Within harmonic transition-state theory on r²SCAN+rVV10//rev-vdW-DF2, the reaction C2* → 2 C* on Si-terminated TiSi(210) (axes b < c < a) (remark: the same calculation in rev-vdW-DF2 missed its lab check on barriers; the surface itself rearranges; only an estimate, as no saddle converged) is found to have a log₁₀ of the forward rate constant kf (s⁻¹) at 200 °C of -4.9, a log₁₀ of the forward rate constant kf (s⁻¹) at 300 °C of -1.7, a log₁₀ of the forward rate constant kf (s⁻¹) at 400 °C of 0.6 and a log10(k_rev/s⁻¹) at 300 °C, per site at unit coverages of 7.2.
the surface reaction CH3NCH2* + O* ⟶ CH3NCH* + OH* on the W(110) slab was studied in harmonic transition-state theory on rev-vdW-DF2 (remark: this method missed its lab check on barriers), where its lg(kf/s⁻¹) at 200 °C, site-normalised, unit coverages equals -2.7, its lg(kf/s⁻¹) at 300 °C, site-normalised, unit coverages equals 0.0, its lg(kf/s⁻¹) at 400 °C, site-normalised, unit coverages equals 2.0 and its log10(k_rev/s⁻¹) at 300 °C, per site at unit coverages equals 4.8.
Within harmonic transition-state theory on optB88-vdW//rev-vdW-DF2, the reaction Al(CH3)2ClI* → Al(CH3)2Cl* + I* on Al-terminated γ-TiAl(110) (remark: the same calculation in rev-vdW-DF2 missed its lab check on barriers) is found to have a log₁₀ of the forward rate constant kf (s⁻¹) at 200 °C of 6.5, a log₁₀ of the forward rate constant kf (s⁻¹) at 300 °C of 7.5, a log₁₀ of the forward rate constant kf (s⁻¹) at 400 °C of 8.3 and a log10(k_rev/s⁻¹) at 300 °C, per site at unit coverages of 7.4.
Within harmonic transition-state theory on r²SCAN+rVV10//rev-vdW-DF2, the reaction Ni(CH3C(O)CHC(CH2)O)(acac)* → Ni(acac)* + CH3C(O)CHC(CH2)O* on Ni/Si-terminated NiSi(111) (acac: acetylacetonate) (remark: the same calculation in rev-vdW-DF2 missed its lab check on barriers; close to its periodic image, so may depend on the cell's size; the surface itself rearranges; the barrier may be too low, as DFT didn't follow the whole path) is found to have a log₁₀ of the forward rate constant kf (s⁻¹) at 200 °C of 5.9, a log₁₀ of the forward rate constant kf (s⁻¹) at 300 °C of 7.1 and a log₁₀ of the forward rate constant kf (s⁻¹) at 400 °C of 7.9.
CH2C(O)CHC(CH2)O(a) → CH2C(O)CHC(CH)O(a) + H(a) on the Ru(0001) facet was studied in harmonic transition-state theory on RPBE//rev-vdW-DF2, where its log₁₀ of the forward rate constant kf (s⁻¹) at 200 °C equals 2.9, its log₁₀ of the forward rate constant kf (s⁻¹) at 300 °C equals 4.7, its log₁₀ of the forward rate constant kf (s⁻¹) at 400 °C equals 6.0 and its log10(k_rev/s⁻¹) at 300 °C, per site at unit coverages equals 8.4.
the reaction Co(acac)2* → Co(acac)* + acac* on Al/Co-terminated CoAl(110) precovered with 5.0 CH3 per nm² (1.6 nm² cell, acac: acetylacetonate) was studied in harmonic transition-state theory on optB88-vdW//rev-vdW-DF2 (remark: the same calculation in rev-vdW-DF2 missed its lab check on clean surfaces' barriers; the layer rearranges into a higher form than its reference, and a lower one may exist; getting through the layer probably has a higher barrier; only an estimate, as no saddle converged; may be too fast, as any rise to the separated fragments isn't counted), where its log₁₀ of the forward rate constant kf (s⁻¹) at 200 °C equals 9.8, its log₁₀ of the forward rate constant kf (s⁻¹) at 300 °C equals 10.2, its log₁₀ of the forward rate constant kf (s⁻¹) at 400 °C equals 10.5 and its log10 of the unblocked reaction probability per gas-surface encounter at 300 °C (no blocking by the layer) equals 0.0.
the conversion of AlCl* + H* to Al* + HCl* over the iridium (111) surface was studied in harmonic transition-state theory on rev-vdW-DF2 (remark: this method missed its lab check on barriers; no saddle was found on the path), where its lg(kf/s⁻¹) at 200 °C, site-normalised, unit coverages equals -9.0, its lg(kf/s⁻¹) at 300 °C, site-normalised, unit coverages equals -4.9, its lg(kf/s⁻¹) at 400 °C, site-normalised, unit coverages equals -2.0 and its log10(k_rev/s⁻¹) at 300 °C, per site at unit coverages equals 13.1.
the reaction BHOH* → BH* + OH* on Mo(111) was studied in harmonic transition-state theory on rev-vdW-DF2 (remark: this method missed its lab check on barriers), where its log₁₀ of the forward rate constant kf (s⁻¹) at 200 °C equals 8.7, its log₁₀ of the forward rate constant kf (s⁻¹) at 300 °C equals 9.5, its log₁₀ of the forward rate constant kf (s⁻¹) at 400 °C equals 10.1 and its log10(k_rev/s⁻¹) at 300 °C, per site at unit coverages equals 7.1.
Within harmonic transition-state theory on r²SCAN+rVV10//rev-vdW-DF2, COOH* → CO2* + H* on the Al-terminated Al3Ta(110) surface (remark: the same calculation in rev-vdW-DF2 missed its lab check on barriers; further bonds break past the saddle) is found to have a log₁₀ of the forward rate constant kf (s⁻¹) at 200 °C of 4.4, a log₁₀ of the forward rate constant kf (s⁻¹) at 300 °C of 5.8, a log₁₀ of the forward rate constant kf (s⁻¹) at 400 °C of 6.8 and a log10(k_rev/s⁻¹) at 300 °C, per site at unit coverages of 4.3.
Within harmonic transition-state theory on rev-vdW-DF2, the reaction Rh(CH2CHCH2)* + H* → Rh* + CH3CHCH2* on Al/Rh-terminated RhAl(110) (remark: this method missed its lab check on barriers; the saddle is only one stage's, and another may be higher; DFT didn't follow the whole path) is found to have a lg(kf/s⁻¹) at 200 °C, site-normalised, unit coverages of 4.2, a lg(kf/s⁻¹) at 300 °C, site-normalised, unit coverages of 5.7, a lg(kf/s⁻¹) at 400 °C, site-normalised, unit coverages of 6.8 and a log10(k_rev/s⁻¹) at 300 °C, per site at unit coverages of 10.1.
Within harmonic transition-state theory on rev-vdW-DF2, *Al(CH3)3F + *IrF5 → *Al(CH3)2F + *Ir(CH3)F5 on the mixed Al/Ir-terminated IrAl(110) surface (remark: this method missed its lab check on barriers; probably too high; only an estimate, as no saddle converged) is found to have a lg(kf/s⁻¹) at 200 °C, site-normalised, unit coverages of -3.1, a lg(kf/s⁻¹) at 300 °C, site-normalised, unit coverages of -0.1, a lg(kf/s⁻¹) at 400 °C, site-normalised, unit coverages of 2.1 and a log10(k_rev/s⁻¹) at 300 °C, per site at unit coverages of 5.3.
Within harmonic transition-state theory on RPBE//rev-vdW-DF2, the dissociation of adsorbed SiH3SiH2SiH2 into adsorbed SiH3SiH2 and SiH2 on Si-terminated C49 TiSi2(021) (lattice parameters a < c < b) is found to have a log₁₀ of the forward rate constant kf (s⁻¹) at 200 °C of 7.3, a log₁₀ of the forward rate constant kf (s⁻¹) at 300 °C of 8.3, a log₁₀ of the forward rate constant kf (s⁻¹) at 400 °C of 9.0 and a log10(k_rev/s⁻¹) at 300 °C, per site at unit coverages of 6.5.
SiH3Cl(ads) → SiH3(ads) + Cl(ads) on hexagonal MoSi2(10-11) (Si termination) was studied in harmonic transition-state theory on r²SCAN+rVV10//rev-vdW-DF2 (remark: the same calculation in rev-vdW-DF2 missed its lab check on barriers; the saddle is mainly another motion than the bond's breaking; further bonds break past the saddle), where its log₁₀ of the forward rate constant kf (s⁻¹) at 200 °C equals 9.6, its log₁₀ of the forward rate constant kf (s⁻¹) at 300 °C equals 9.9, its log₁₀ of the forward rate constant kf (s⁻¹) at 400 °C equals 10.2, its log10(k_rev/s⁻¹) at 300 °C, per site at unit coverages equals 0.4 and its log10 of the reaction probability per incident gas molecule at 300 °C equals -2.3.
Within harmonic transition-state theory on optB88-vdW//rev-vdW-DF2, the reaction Al(N(CH3)2)(Cp)* → Al(Cp)* + N(CH3)2* on Al-terminated RuAl(100) (remark: the same calculation in rev-vdW-DF2 missed its lab check on barriers) is found to have a log₁₀ of the forward rate constant kf (s⁻¹) at 200 °C of 4.4, a log₁₀ of the forward rate constant kf (s⁻¹) at 300 °C of 6.2, a log₁₀ of the forward rate constant kf (s⁻¹) at 400 °C of 7.5 and a log10(k_rev/s⁻¹) at 300 °C, per site at unit coverages of 12.4.
Within harmonic transition-state theory on optB88-vdW//rev-vdW-DF2, the reaction Sc(CH3NC(CH3)NCH2)(Me-amd)2* → Sc(Me-amd)2* + CH3NC(CH3)NCH2* on Al/Sc-terminated Al3Sc(111) (Me-amd: N,N'-dimethylacetamidinate) (remark: the same calculation in rev-vdW-DF2 missed its lab check on barriers; the barrier may be too low, as DFT didn't follow the whole path) is found to have a log₁₀ of the forward rate constant kf (s⁻¹) at 200 °C of 6.7, a log₁₀ of the forward rate constant kf (s⁻¹) at 300 °C of 7.7, a log₁₀ of the forward rate constant kf (s⁻¹) at 400 °C of 8.4 and a log10(k_rev/s⁻¹) at 300 °C, per site at unit coverages of 4.6.
the reaction Rh(CH2CHCHCH2)(Cp)* + H* → Rh(CH2CHCHCH2)* + CpH* on Rh(111) was studied in harmonic transition-state theory on RPBE//rev-vdW-DF2 (remark: the saddle is only one stage's, and another may be higher; a lower path, on which other bonds change too, may exist; DFT didn't follow the whole path), where its lg(kf/s⁻¹) at 200 °C, site-normalised, unit coverages equals -3.0, its lg(kf/s⁻¹) at 300 °C, site-normalised, unit coverages equals -0.3, its lg(kf/s⁻¹) at 400 °C, site-normalised, unit coverages equals 1.6 and its log10(k_rev/s⁻¹) at 300 °C, per site at unit coverages equals 1.1.